Calculated properties

At the r²SCAN shifted to the HSE06 gap level, Ag₂PSe₃ (silver hexaselenohypodiphosphate) in P2₁2₁2₁, #19 shows a calculated energy difference ΔE (absorption onset minus band gap) of 0.21 eV, a direct optical absorption onset E_onset at 10 μm⁻¹ of 2.50 eV, a direct absorption coefficient at 589 nm of 1.3 per μm and an ideal solar conversion efficiency of a 0.5 micron thick PV cell without phonon-assisted absorption of 19.2 %.
At the r²SCAN+rVV10 shifted to the HSE06 gap level, Ga2 S1 Se1 Te1 in Cc, #9 shows a calculated energy difference ΔE (absorption onset minus band gap) of 0.09 eV, a direct optical absorption onset E_onset at 10 μm⁻¹ of 2.15 eV, a direct absorption coefficient at 589 nm of 6.9 per μm and an ideal solar conversion efficiency of a 0.5 micron thick PV cell without phonon-assisted absorption of 28.8 %.